Task: estimate the r2SCAN+rVV10 result for BCl3 on clean tetragonal SrTiO3(001) with an outermost SrO layer (0.83 intact molecules per nm²) (remark: the real surface's reconstruction is left out).
Answer: minimum Cl-Sr distance between adsorbate Cl and surface Sr 2.98 Å, minimum B-O distance between adsorbate B and surface O 1.34 Å and largest change in B-Cl bond length on adsorption 0.240 Å